Simulation summary

In-Zn-O in the amorphous phase (In:Zn at. ratio 1:5), Zn atom (bonded to 4 O at 1.96 to 2.04 Å) (the lower in coupling of 2 such), defect-free quenched configuration #3 by r²SCAN with semicore states (remark: such values missed their lab check; a learned potential made the glass) => zinc-67 quadrupolar coupling C_Q -19.0 MHz
Ga-Zn-O in the amorphous phase (Ga:Zn at. ratio 1:5), Zn atom (bonded to 3 O; to 5 O without the defect; 3.62 Å from the defect) at an O vacancy holding two H (charge +2; as one H on metal and a hydroxyl; the missing O was bonded to 2 Ga and 1 Zn; nearest metals Ga at 1.7 Å, Zn at 2.0 Å, Ga at 2.9 Å, Zn at 3.0 Å and Ga at 3.3 Å) by DFT (r2SCAN) (remark: such values missed their lab check; a learned potential made the glass; the sign means little, as η is near 1) => zinc-67 quadrupolar coupling C_Q -46.2 MHz, EFG tensor asymmetry 0.92
Ga-Zn-O in the amorphous phase (Ga:Zn at. ratio 1:2), Zn atom (bonded to 4 O; 3.36 Å from the defect) at an O vacancy holding two H (charge 0; as two H on metals; the missing O was bonded to 1 Ga and 3 Zn; nearest metals Ga at 1.7 Å, Zn at 2.2 Å, Zn at 2.4 Å, Zn at 2.5 Å and Zn at 3.3 Å) by DFT (r2SCAN) (remark: such values missed their lab check; a learned potential made the glass; includes a lasting rearrangement of the glass) => zinc-67 quadrupolar coupling C_Q 25.2 MHz, EFG tensor asymmetry 0.20